Computed values

We ran PET-OMat-S (machine-learned potential) on the (11-20) surface of PtNiSi (P3m1) (7.8 Å film) and found that its surface energy γ is 1.6 J/m2.
When Mg2PCl (P-6m2, No. 187) is calculated with HSE06@PBE, the theoretical direct gap Eg,dir is 2.043 eV.
When the (001) surface plane of SiGe (Pnma, No. 62) (10.3 Å film, hydrogen-capped) is calculated with rev-vdW-DF2, the E_vac − E_VBM is 4.5 eV.
When the (010) surface of FeB4 (Pnnm) (5.3 Å film) is calculated with DFT (LDA), the DOS near EF (about ±0.2 eV) is 0.497 states/eV per atom, the spin polarisation in the vicinity of the Fermi level is -11.91 % and the highest spin moment of any atom is 0.188 Bohr magnetons.
When the (0001) surface of ScInO3 (R-3) (14.2 Å film) is calculated with DFT (LDA), the surface energy γ is 1.4 J/m2.
We ran DFT-PBE on the (001) surface plane of stolzite (lead(II) tungstate) (11.9 Å film) and found that its EA is 3.9 eV.
When a two-dimensional structure of copper monoselenide (P4/nmm, No. 129) (2 layers) is calculated with PBE+D3(BJ), the WF is 5.5 eV.
We ran HSE06@PBE on the (100) surface plane of LiAgF2 (Pmn21, No. 31) (9.4 Å film) and found that its EA is 4.7 eV.
When a neutral oxygen vacancy defect (site 1 of 4) in CdZn5O6 (Pmm2, No. 25) (24-atom cell, from the pure elements) is calculated with DFT-PBE, the ΔEf is 3.2 eV.
When the (010) surface plane of PtPdGeSi (P21/m, No. 11) (7.2 Å film) is calculated with DFT-PBEsol, the WF is 4.8 eV.
When Hf2ZrSTeSe4 (Cm, No. 8) is calculated with PET-OMat-S (machine-learned potential) (remark: doubtful: it includes the strain energy of another functional's geometry), the E_form is -1.3 eV/atom.
We ran DFT-PBE on the (11-20) surface plane of Ga3Al2Sb5 (R3m, No. 160) (8.8 Å film) and found that its mean nearest-neighbor separation is 2.683 angstrom, its extent of the slab's atomic coordinates along the surface normal is 7.232 angstrom and its shortest interatomic distance is 2.669 angstrom.
We ran rVV10 on a sheet of Sn2GeZnO4 (Pm) (2 layers) and found that its effective mass of electrons is 1.12 m_e.
When a sheet of In4Ga2TeSe5 is calculated with PBE+D4, the EA is 4.3 eV.
We ran DFT-PBEsol on a neutral ruthenium vacancy defect in RuCo3Si4 (R3, No. 146) (32-atom cell) and found that its mean radial shift ⟨Δr⟩ of the defect's first neighbours (negative if inward) is -0.082 angstrom and its maximum change in position of a host atom is 0.159 angstrom.
We ran DFT-PBEsol on the (001) surface plane of iron monoboride (Pnma, No. 62) (4.0 Å film) and found that its surface energy γ is 3.2 J/m2.